## Au2Sn3 in P63/mmc
PET-OMat-S (machine-learned potential) results
isotropic shear modulus μ (Hill approximation): 8.79 GPa
VRH Young's modulus: 25.23 GPa
elastic stiffness coefficient c11: 75.61 GPa
elastic stiffness coefficient c12: 60.63 GPa
elastic stiffness coefficient c13: 57.10 GPa
elastic stiffness coefficient c33: 75.21 GPa